* silicon (100)-(2×1) with a single chlorine on each dimer atom, etch step (*Ge)SiCl3 + Cl(g) → *Ge• + SiCl4(g) (Cl• breaking the last Si-Ge back bond, from the Si side; once the site has reacted with 2 Cl2; Ge in place of three of the site's Si neighbours), cell area 1.18 nm²: HSE06-D3(BJ)//r2SCAN+rVV10 with a ωB97M-V cluster correction (remark: r2SCAN+rVV10 missed its lab check on barriers; a lower path may exist; includes the strain of a crowded layer; other bonds change too; semilocal DFT tends to lower or remove radicals' barriers) reverse barrier from the adsorbed products 5.23 eV
* α-cristobalite SiO₂(101) with 4.9 Q³ silanols/nm², C atom (in a molecule with no bond to the surface; bonded to 3 H and C) of intact adsorbed BuOH, adsorbed at an areal density of 0.61/nm²: PBEsol ΔSCF on r2SCAN+rVV10 geometries (remark: its lab check passed, but had no case like this) EB(C 1s) (adsorbate-free surface E_vac = 0, calibrated to one experimental line) 290.26 eV